According to r2SCAN on r2SCAN+rVV10 geometries, a C atom (in CH3Al; bonded to 3 H and Al) of reacted AlMeCl2 (split into CH3Al (on Co) and 2 × Cl (on Co)) on bare Co(0001) (coverage 1.19 per nm²) (remark: other products may be lower) has a ground-state q_Bader(C) of -0.79 e.
According to RPBE on r2SCAN geometries, Zr at an Cu site in a-Cu50Zr50 (site average) (remark: not checked against measurements; a learned potential made the glass) has a substitutional formation energy referenced to bulk Zr and bulk Cu of 1.15 eV.
According to HSE06 + one-dimensional multiphonon theory, zinc-site rhenium (Re_Zn) in zincite (ZnO) (total magnetic moment 1 μB for q = +4 and 2 μB for q = +3) (remark: an unsure charge correction; the carrier changes its orbital on the way; from an extrapolated curve; other routes probably dominate; such values missed their lab check badly, and real capture can be far faster) has a direct MPE electron capture cross section at room temperature (initial charge +4) of 9.9e-21 cm², a direct MPE electron capture cross section at 150 K (initial charge +4) of 4.3e-22 cm², a direct MPE electron capture cross section at 450 K (initial charge +4) of 1.2e-19 cm², an electron trapping coefficient at room temperature via direct multiphonon emission, trap charge state +4 prior to capture of 2.3e-13 cm³/s and an activation energy of the electron capture cross-section near 300 K, charge state +4 of 0.15 eV.
At the optB88-vdW//rev-vdW-DF2 level, the reaction cyclo[CH2CH2CH2CH2CH]* → cyclo[CH2CH2CH2CHCH]* + H* on Al-terminated D023-ZrAl3(110) (remark: not checked against measurements) shows a ΔE_rxn (species adsorbed separately) of 0.00 eV.
According to hybrid DFT (HSE06), N on As's site next to Si on Ga's site in zinc-blende GaAs [F-43m] (charge 0, spin 1/2, about Cs symmetry, nucleus: Ga with 4 As at 2.45 to 2.48 Å, 7.59 Å from the atom with the most spin, mean of 2 alike) (remark: this charge is never the stable one; probably depends on the cell's size; rough, as it's sensitive to the k-mesh; the isotropic part lacks core polarization) has a gallium-69 hyperfine parameter along the principal axis of weakest coupling of 144 MHz, a ⁶⁹Ga A-tensor eigenvalue of intermediate magnitude of 145 MHz and a principal value of A(⁶⁹Ga) with the greatest magnitude of 153 MHz.
According to r2SCAN+rVV10 on rescaled r2SCAN geometries, a carbon interstitial (C_i) in titanium aluminum nitride (TiAlN2) [#141] (host N forced off its site and replaced there by C, exposed to 1 bar CH4 + 1 bar H2, compound formation suppressed) (remark: not checked against measurements) has a common logarithm of the equilibrium C-to-host atom ratio in solid solution at 100 °C of -70.9, a common logarithm of the equilibrium C-to-host atom ratio in solid solution at 400 °C of -37.0 and a common logarithm of the equilibrium C-to-host atom ratio in solid solution at 800 °C of -21.1.
At the harmonic transition-state theory on optB88-vdW//rev-vdW-DF2 level, the reaction Ru(EtCp)* → Ru* + (EtCp)* on Al/Ru-terminated RuAl(110) (remark: the same calculation in rev-vdW-DF2 missed its lab check on barriers; DFT didn't follow the whole path) shows a decadic logarithm of the forward rate coefficient in s⁻¹ at 200 °C of -7.0, a decadic logarithm of the forward rate coefficient in s⁻¹ at 300 °C of -3.4, a decadic logarithm of the forward rate coefficient in s⁻¹ at 400 °C of -0.9 and a log10 of the reverse rate constant in s⁻¹ at 300 °C, per site at unit coverages of 6.2.
According to DD-PBE0 on HSE06 geometries, the tantalum–nitrogen complex (Ta_Hf–N_i) in monoclinic HfO2 [#14] (charge -3, spin 1/2, about C1 symmetry, nucleus: Hf with 7 O at 2.03 to 2.60 Å and 1 N at 2.23 Å, 3.42 Å from the atom with the most spin) has a site spin magnetisation (Voronoi-cell integration) of 0.020 electrons.
According to r2SCAN (VASP), substitutional Sb on the N site at the (111) intrinsic stacking fault in aluminum nitride (AlN) [#216] (in the q = 0 charge state) (remark: not checked against measurements; no larger than its uncertainty) has a change in the fault energy per 1% of sites (of the N sites, estimated for a dilute random solution) of 0.3 mJ/m².
At the collision-limit rate theory on ωB97M-V//ωB97X-D3(BJ) level, the gas-phase ligand exchange Ni(tmeda)Cl2 + SiH3N(CH3)2 → Ni(N(CH3)2)(tmeda)Cl + SiH3Cl (tmeda: tetramethylethylenediamine) (remark: not checked against measurements; no saddle was found, and the real rate may be far lower) shows a decadic logarithm of an upper limit on the probability that a collision results in reaction at 100 °C in the high-pressure limit of -16.1, a decadic logarithm of an upper limit on the probability that a collision results in reaction at 200 °C in the high-pressure limit of -12.9, a decadic logarithm of an upper limit on the probability that a collision results in reaction at 300 °C in the high-pressure limit of -10.8 and a decadic logarithm of an upper limit on the probability that a collision results in reaction at 400 °C in the high-pressure limit of -9.4.
According to RPBE on r2SCAN geometries, Pt solute in palladium silicide (Pd2Si) [#189] (chemical potentials bounded by the elemental phases or spontaneous vacancy formation, competing compounds not considered) (remark: the same calculation in r2SCAN missed its lab check) has a Pd-rich equilibrium activation enthalpy of diffusion via V_Pd, with its most stable site as the zero of energy of 2.51 eV and an equilibrium activation energy for diffusion by the Pd vacancy mechanism, relative to its most stable site (Si-rich limit) of 1.33 eV.
At the RPBE on rescaled r2SCAN geometries level, a free-standing 0.52 nm thick (0001) film of Pt2Al3 [P-3m1] (5 atomic layers, both faces Al-terminated and cut 0.97 Å above the next Pt layer) shows a N(EF) of 0.316 states/(eV atom).
According to HSE06 on r2SCAN geometries, a Zn atom (bonded to 4 O; 2.54 Å from the defect) at interstitial H (charge -1; as a hydroxyl; nearest metals Zn at 2.2 Å, Zn at 2.4 Å, Zn at 2.5 Å, In at 2.7 Å and In at 2.7 Å) in amorphous In-Zn-O with In:Zn = 1:2 (remark: such values missed their lab check; a learned potential made the glass; metals trap two of the electrons, and in HSE06 such forms are almost never as stable as charge +1; includes a lasting rearrangement of the glass) has a ⁶⁷Zn C_Q of 17.6 MHz.
According to LAK on r2SCAN geometries, an In atom (neighbours O at 2.07, 2.16, 2.18, 2.19, 2.33 and 2.36 Å; nearest metal Ga at 3.15 Å; 3.94 Å from the defect) at an O vacancy with one H 2.5 Å away (charge 0; as H on metal; the missing O was bonded to 2 In and 2 Zn; the metals nearest to the vacant site are In at 2.3 Å, Zn at 2.4 Å, Zn at 2.4 Å, In at 2.8 Å and Zn at 2.9 Å) in amorphous InGaZnO4 (remark: a learned potential made the glass; it may ionize in a larger cell; this form is never the stable one in HSE06) has a Ns↑ − Ns↓ in the atom's PAW sphere of 0.007 electrons, an α minus β p-electron population in the atom's PAW sphere of 0.000 electrons and a spin-up minus spin-down d occupation in the atom's PAW sphere of 0.000 electrons.
At the DFT (r2SCAN) level, an O atom (bonded to 2 Ga and 1 Zn; 3.84 Å from the defect) at interstitial H (charge -1; as a hydroxyl; nearest metals Zn at 2.5 Å, Zn at 2.5 Å, Zn at 3.3 Å, Zn at 3.4 Å and Zn at 3.6 Å) in amorphous Ga-Zn oxide (Ga:Zn = 1:5) (remark: such values missed their lab check; a learned potential made the glass; it may ionize in a larger cell; metals trap two of the electrons, and in HSE06 such forms are almost never as stable as charge +1) shows a ¹⁷O C_Q of 4.57 MHz and a η (EFG) of 0.49.
According to hybrid DFT (HSE06), Cl on O's site next to Cl on O's site in α-Al2O3 [R-3c] (charge +1, spin 1/2, about C1 symmetry) (remark: this charge is never the stable one) has a total net spin on aluminum atoms of 0.56 electrons, a total net spin on chlorine atoms of 0.00 electrons and a total net spin on oxygen atoms of 0.44 electrons.
According to PBEsol on rescaled r2SCAN geometries, the H_i-O_i defect pair in Ru [#194] (96-site supercell, H–O distance 2.44 Å, 2 shared host neighbors, H coordinated by 6 Ru and O by 4 Ru) (remark: not checked against measurements) has a binding energy of the complex (positive if association is favoured) of -0.112 eV.
At the DFT-LDA level, Y-doped polar orthorhombic HfO2 (Pca2₁) with Y on 6.25% of cation sites and charge-compensating vacancies on 1.56% of O sites ((111) film, -1% biaxial strain, Hf30Y2O63 SQS cell, homogeneous polarization switching via the tetragonal phase) (remark: not checked against measurements) shows a polarisation switching barrier of 59.1 meV per formula unit, a total energy change on polarization reversal with the dopant configuration frozen of 17.8 meV per formula unit and a spontaneous polarization Ps (half the switched charge along c) of 53.4 μC/cm2.
According to DFT (PBEsol), wz-Zn0.67Mg0.33O with La and compensating vacancies on 8.33% and 4.17% of the cation lattice sites, respectively (stress-free, single Zn26Mg16La4O48 special quasirandom structure, collective polarization reversal through the hexagonal-BN-like intermediate) (remark: the same calculation in r2SCAN+rVV10 missed its lab check; includes an atom's hop to another site; real films switch at far lower fields) has a forward-switching intrinsic Ec, from the steepest gradient of the energy–polarization path of 13.2 MV/cm and an Ec,int from the path's maximum slope, backward direction of 15.3 MV/cm.
At the DFT (r2SCAN) level, the (111) surface plane of aluminum arsenide (AlAs) [#216] (19.7 Å slab with stepped termination, surface cell a = 8.03 Å, b = 8.03 Å, γ = 60°) (remark: may depend on the slab's thickness; may be a surface state) shows a lowest of the 2 distinct vacuum-referenced ionization energies of 4.70 eV and a depth of the highest occupied level below the vacuum level, larger of 2 distinct values of 4.87 eV.
At the one-shot HSE06 on r2SCAN+rVV10 orbitals and geometries level, an isolated slab with 8 metal-atom layers built from bulk ferroelectric Pca21 Hf0.5Zr0.5O2 in the (011) orientation (polar axis: c, ordering: alternate Hf/Zr planes, positive-face adsorbate: Cl⁻, negative-face adsorbate: H⁺, coverage: 1 of each per 37 Å² cell) (remark: not checked against measurements; the bare film is only metastable) shows an energy of reaction of the pristine film with HCl, per charge pair formed on its faces (negative if exothermic) of -2.999 eV.
According to RPBE//r2SCAN+rVV10, the etch step (*Ge)2(*GeH)Ge(OH) + HBr(g) → (*Ge)2GeBr(OH) + *GeH2 (HBr breaking the Ge-Ge dimer bond) on (OH + H)/Ge(100)-(2×1) (one pair on each dimer, every OH on the same side of the row) (reactive Ge, pre-reaction bond lengths O 1.80, Ge 2.44, Ge 2.45, Ge 2.51 Å, 2.51 Å bond broken, 1.28 nm² supercell) (remark: not checked against measurements; a proton is already shared or passed in the adsorbed state) has an adsorption energy ΔE_ads of the unreacted species (more negative = more strongly bound) of -0.25 eV.
According to DFT (PBEsol), a-Ta45Al30N25 (generated by melt quenching) (remark: a learned potential made the glass) has an electronic density of states at the Fermi energy of 0.43 states/(eV atom).
According to hybrid DFT (HSE06), Zn on Si's site next to interstitial Co in diamond cubic Si [Fd-3m] (charge 0, spin 1/2, about Cs symmetry, nucleus: Si with 4 Si at 2.34 to 2.36 Å, 4.8 Å from the atom with the most spin) (remark: the ground state is unsure; may be spin-contaminated; the isotropic part lacks core polarization) has a Fermi-contact hyperfine coupling a for silicon-29 of 19.1 MHz and an anisotropic HF interaction constant b for ²⁹Si (defined by A∥ = a + 2b) of 5.43 MHz.
At the harmonic transition-state theory on r2SCAN+rVV10//rev-vdW-DF2 level, the reaction Hf(CH3)(NH2)Cp2* → Hf(NH2)Cp2* + CH3* on Hf/N-terminated HfN(100) (remark: the same calculation in rev-vdW-DF2 missed its lab check on barriers) shows a decadic logarithm of the forward rate coefficient in s⁻¹ at 200 °C of 7.2, a decadic logarithm of the forward rate coefficient in s⁻¹ at 300 °C of 8.3, a decadic logarithm of the forward rate coefficient in s⁻¹ at 400 °C of 9.0 and a log10 of the reverse rate constant in s⁻¹ at 300 °C, per site at unit coverages of 2.0.
At the hybrid DFT (HSE06) level, a 2% biaxially compression-strained free-standing 2H-WSe2 monolayer carrying a single Ti adatom (remark: the same atoms are lower as another defect; not checked against measurements) shows a binding energy of the free neutral atom to the sheet (positive if bound) of 0.97 eV.
At the r2SCAN on r2SCAN+rVV10 geometries level, the reaction Ti-O + H2S → Ti-SH + H-O of one molecule with one Ti-O bond in a-TiO2 (lowest obtained in a survey of bonds of the same type) (remark: barely checked against measurements; a learned potential made the glass; probably about 0.2 eV too low, to judge by coupled cluster on molecules; the search is unsure in glasses with a metal; the molecule may have easier ways to react; the attacked bond doesn't fully break; includes a lasting rearrangement of the glass) shows a TS energy (relative to the isolated molecule and bare glass) of 1.19 eV.
At the PBE0-D3(BJ)//ωB97X-D3(BJ) level, the gas-phase dissociative ionization e⁻ + CoCp(CO)(py) → Co(CO)(py) + Cp⁺ + 2 e⁻ (py: pyridine) (remark: not checked against measurements; a ground state's spin is unsure) shows a thermochemical threshold at 0 K of 11.05 eV.
According to r2SCAN+rVV10, an N atom (in NH; bonded to H, and to C and Si of the surface; accepting an H bond from O, donating an H bond to O) of reacted NH (turned into CH4N (with CH3 from the slab, on Si)) on trimethylsilylated α-cristobalite SiO2(101) (2.4 OSiMe3/nm², 2.4 OH/nm²) (θ = 0.61 nm⁻²) (remark: one of several forms of this termination; other products may be lower) has an interatomic distance between bonded N and H atoms of 1.02 Å, an interatomic distance of the N-C bond (adsorbate to substrate) of 1.47 Å, an interatomic distance of the N-Si bond (adsorbate to substrate) of 1.75 Å, an acceptor···H separation in the H bond accepted from O–H of 1.67 Å, a H-bond distance between its own H and the accepting O atom of 2.27 Å and a perpendicular height above the outermost heavy atom of the adsorbate-free substrate of -2.0 Å.
At the PBEsol on r2SCAN+rVV10 geometries level, an MFM capacitor at 0 V (ferroelectric: tetragonal P4mm PbTiO3 (001), both electrodes: Ir (001)) (16 cation planes thick, ending in TiO2 below and PbO above, fcc Ir strained to fit the film, abrupt single-domain model, at the bottom electrode) (remark: the same calculation in r2SCAN+rVV10 missed its lab check; carriers spilled into the film in r2SCAN+rVV10, so barriers and fields reflect a pinned band edge, not the interface; includes any change in the interface's bonding) shows a change in electron Schottky barrier height on polarization reversal (P away from minus toward the electrode) of 1.00 eV.
At the HSE06 + transition-state theory with a kT/h prefactor level, a regular In-O bond near the interface of Al2O3 on cation-terminated In0.5Ga0.5As(001) (0.5 Å into the amorphous Al2O3 from interface 1, the upper cation-terminated (001) face of In0.5Ga0.5As against Al2O3, total charge 0, reaction: In-O + H2O → In-OH + H-O) (remark: one path at one site in one model; the products have a lower arrangement; not checked against measurements) shows a log10 k_−1 (k_−1 in s⁻¹, reverse step, ZPE-corrected) at 125 °C of 3.8 and a log10 k_−1 (k_−1 in s⁻¹, reverse step, ZPE-corrected) at 400 °C of 7.7.
At the optB88-vdW//rev-vdW-DF2 level, the elementary step Si3H8* → SiH3SiH2SiH2* + H* on the Si termination of NbSi2(10-12) at 9.1 nm⁻² Cl precoverage (surface cell area 1.53 nm²) (remark: the same calculation in rev-vdW-DF2 missed its lab check on clean surfaces' barriers; the surface itself rearranges; the layer rearranges into a lower form than its reference; the layer rearranges into a higher form than its reference, and a lower one may exist; the layer has a lower arrangement that the search missed; the search may have missed a lower arrangement of the layer; may include a further rebuilding of the surface; the barrier may be far too high, as the top wasn't joined to the reactant; getting through the layer probably has a higher barrier; no saddle, as the path falls straight to the products; further bonds break past the saddle) shows an E_max(proposed path) − E(separately adsorbed products) of 1.64 eV.